r2SCAN with HSE06 band edges predicts that Re replacing Ti (Re_Ti) in cubic SrTiO₃ (under the most favourable growth conditions for the dopant, Δμ_Re = 0 eV and Δμ_Ti = -5.42 eV relative to the elemental phases) (remark: not checked against measurements) has a defect formation energy at mid-gap of -2.09 eV.
r2SCAN+rVV10//rev-vdW-DF2 gives SiH₂I₂ adsorbed on the mixed nickel/silicon-terminated (111) face of NiSi already carrying 7.8 nickel adatoms per square nanometer (cell cross-section 1.16 nm^2) (remark: the same calculation in rev-vdW-DF2 missed its lab check on clean surfaces; the surface itself rearranges; an adsorbate has partly split; an adsorbed state may be short-lived; it may split as it lands) a chemisorption or physisorption energy (negative if bound) of -4.22 eV.
HSE predicts that a pair made of substitutional Au and a Na interstitial (Au_Si–Naᵢ) in diamond cubic Si (charge -1, spin 1/2, about C1 symmetry, nucleus: Si with 4 Si at 2.35 to 2.36 Å, 3.83 Å from the atom with the most spin) (remark: the isotropic part lacks core polarization) has a smallest-magnitude principal value of the ²⁹Si hyperfine tensor of -18.2 MHz, an intermediate-magnitude principal value of the ²⁹Si hyperfine tensor of -18.8 MHz and a largest-magnitude principal component of A(²⁹Si) of -29.1 MHz.
rev-vdW-DF2 gives CH2CHC adsorbed on Si/Ti-terminated Ti5Si3(0001) (remark: this method missed its lab check; the program warned about an electronic state) a formation energy relative to CH₄(g) and H₂(g) of 2.04 eV.
r2SCAN ΔSCF on HSE06 geometries predicts that an O atom (bonded to 1 H at 0.97 Å and 2 In at 2.15 to 2.22 Å; bonded to the added H; 6.9 Å into the amorphous InGaZnO4 from the interface) at W on Ga's site with added H (charge +4; 6.7 Å into the amorphous InGaZnO4 from the interface) in a stack of amorphous Al₂O₃ on an amorphous InGaZnO₄ substrate (remark: atoms' shifts narrowly missed their lab check; one small model of the interface; includes a wider rearrangement of the stack) has a change in the same atom's O 1s binding energy on introducing the defect of 2.41 eV.
rev-vdW-DF2 gives the reaction Ru(cymene)(chd)* → Ru(cyclo[C(CH(CH3)2)CHCHC(CH2)CHCH])(chd)* + H* on Ru(0001) precovered with 7.5 O per nm² (1.59 nm² cell, chd: 1,3-cyclohexadiene, cymene: p-cymene) (remark: this method missed its lab check on clean surfaces' barriers; any barrier to entering the layer is left out) an apparent activation barrier, referenced to the gas-phase reactant of -0.64 eV.
r²SCAN gives an O atom (bonded to 1 In, 1 Ga and 1 Zn; 3.29 Å from the defect) at an O vacancy (charge 0; the missing O was bonded to 1 In, 2 Ga and 1 Zn; nearest metals Ga at 1.5 Å, Zn at 1.8 Å, In at 2.3 Å, Ga at 2.8 Å and Zn at 3.1 Å) in amorphous In-Ga-Zn-O (In:Ga:Zn = 1:4:1) (remark: such values missed their lab check; a learned potential made the glass) a C_Q (e²qQ/h) of ¹⁷O of 4.42 MHz and an asymmetry parameter η of the electric field gradient tensor of 0.61.
GGA-PBEsol predicts that the band of the umbrella of CH3 bonded to N (one mode per cell) at the reacting site after the step NMe2* → MeN=CH2* + H* (earlier: NMe2 is adsorbed alone) on Mo(110) (clean) (supercell cross-section 1.1 nm²) (remark: such values missed their lab check in r2SCAN+rVV10; the product may have lower forms) has a harmonic normal-mode frequency of 1355 cm^-1.
HSE06 on r2SCAN geometries gives a-C:H (36% H) containing one added Mg atom (net charge 0, mean of per-cell minimum-energy sites) (remark: not checked against measurements; the glass is a bond-switching model; the glass settled further in some cells) a solution energy relative to a free Mg atom of -0.15 eV.
LAK on r2SCAN geometries gives an O atom (bonded to 1 In and 2 Ga; 3.52 Å from the defect) at an O vacancy with one H 3.6 Å away (charge -1; as H on metal; the missing O was bonded to 2 In and 1 Ga; the metals nearest to the vacant site are Zn at 1.5 Å, In at 1.9 Å, Zn at 2.1 Å, Zn at 2.6 Å and Ga at 3.0 Å) in a-InGaZnO₄ model prepared by cooling at 270 K/ps (remark: such values missed their lab check; a learned potential made the glass; metals trap two of the electrons, and in HSE06 such forms are almost never as stable as charge +1; includes a lasting rearrangement of the glass) a C_Q (e²qQ/h) of ¹⁷O of 3.01 MHz.
HSE predicts that an O vacancy with 2 H added, near the interface between amorphous SiO₂ and the amorphous InGaZnO₄ beneath it (model 2) (depth in a-InGaZnO₄ = 3.2 Å, relative to interface 1) (remark: one site in one model; the defect moves or rebonds away from this site; a lower state of another sort isn't counted; an unsure charge correction; a lower structure may be missing; the passivant doesn't stay bonded at the defect; not checked against measurements) has a passivation reaction energy referenced to H₂ molecules, with the Fermi level at mid-gap of amorphous InGaZnO₄ (negative = exothermic) of -3.30 eV.
r2SCAN on HSE06 geometries gives a pair made of Hf replacing Si and Sn replacing Si (Hf_Si–Sn_Si) in low quartz (SiO₂) (charge -1, spin 1/2, about C1 symmetry, nucleus: O with 1 Hf at 1.87 Å and 1 Sn at 1.99 Å, 1.99 Å from the atom with the most spin) (remark: a lower, rearranged state exists; in a test radical the isotropic part was over 25% off the all-electron value) a ¹⁷O Fermi contact term of -12.0 MHz and an electron–nuclear dipolar coupling constant T for ¹⁷O (A∥ = A_iso + 2T) of -2.14 MHz.
LC-ωPBE-D3(BJ)/SMD//B3LYP-D4 predicts that the aqueous reaction Hf(OSiH₃)₂(OH)-OSiH₃ + HCl (Hf–O cleavage, Hf silicate cluster model) (3 additional explicit water molecules, 1 M preassociated etchant, incoming ligand binds to the metal first) (remark: this method missed its lab check; the metal has fewer neighbors than in many solids, so may react far more easily than its film; the metal may hold too few waters; ωB97M-V's barriers on metals are below measured ones; forms with a further bridge, which can be much lower, were left out) has a Gibbs energy of activation at 25 °C taken as the largest increase from the reactants or any preceding minimum of 66.4 kJ mol⁻¹ and a log10 of the Eyring rate constant per bond (s⁻¹) at 25 °C and 1 M preassociated etchant of 1.2.
GGA-PBEsol predicts that the band of the symmetric N-H stretch of NH2 bonded to Si (one mode per cell) at the reacting site after the step N-HfCl(NH2)2* + NH3 → N-Hf(NH2)3* + HCl (earlier: HfCl4 binds at N-H and loses Cl as HCl, then NH3 replaces the grafted group's Cl with NH2, releasing HCl (twice)) on β-Si₃N₄(0001) covered with NH₂ (6.0 nm⁻²) and NH (6.0 nm⁻²) (supercell cross-section 1.5 nm²) (remark: the product may have lower forms) has an average length of the stretching bonds of 1.025 Å.
LC-ωPBE-D3(BJ)/SMD//B3LYP-D4 predicts that In–O bond cleavage in the indium silicate cluster model [In(OH)₃–OSi(OH)₃]⁻ by aqueous HF (plus 3 explicit H2O, etchant conc. 1 M, route beginning with attachment of the incoming group to the metal) (remark: this method missed its lab check; the metal has fewer neighbors than in many solids, so may react far more easily than its film; the metal may hold too few waters; ωB97M-V's barriers on metals are below measured ones; forms with a further bridge, which can be much lower, were left out) has a Gibbs energy of activation at 25 °C taken as the largest increase from the reactants or any preceding minimum of 25.9 kJ mol⁻¹ and a log10 of the Eyring rate constant per bond (s⁻¹) at 25 °C and 1 M etchant of 8.3.
r2SCAN molecular dynamics gives the P knock-on in cubic InP [No. 216] (4-fold coordinated by In, 144 atoms in the cell, 0 K, knock-on direction ≈3° from [111] and 68° from an outward bond vector, In atom 4.4 Å ahead and 2.2 Å off that line, one run with recoil energy 9.09 eV) a primary knock-on atom (PKA) kinetic energy Ek at a simulation time of 39.33 fs of 2.72 eV, a primary knock-on atom (PKA) kinetic energy Ek at a simulation time of 62.14 fs of 0.56 eV, a primary knock-on atom (PKA) kinetic energy Ek at a simulation time of 88.23 fs of 0.19 eV, a primary knock-on atom (PKA) kinetic energy Ek at a simulation time of 129.97 fs of 0.17 eV, a primary knock-on atom (PKA) kinetic energy Ek at a simulation time of 192.58 fs of 0.35 eV and a primary knock-on atom (PKA) kinetic energy Ek at a simulation time of 291.71 fs of 0.07 eV.